Simulation summary

At the LDA on r2SCAN geometries level, the antiphase domain boundary on (110) in zinc telluride in F-43m, no. 216 (after sliding sideways from the ideal structure, with 2×10²⁰ free electrons per cm³) (remark: not checked against measurements) shows a fault energy of 1051 mJ/m².